Simulation summary

Compound	Symmetry	Functional	Oxygen evolution overpotential η [V]	ΔG(OH* → O*) [eV]	OH adsorption free energy [eV]	Unsigned offset of the step free energy ΔG(OH → O) from 1.6 eV [eV]
orthorhombic Fe2GeO4	Pnma	r2SCAN+U	0.84	1.37	0.00	0.23